Task: estimate the r²SCAN+D3(BJ) result for MoSSe₃W [No. 6] (uniaxial strain ∥ [010]: -1.6%).
Answer: volume 19.7 Å3/atom

Q: What does PET-OMat-S (machine-learned potential) give for La₂Pt₃RhSn₄ [No. 115]?
A: The volume is 22.9 Å3/atom.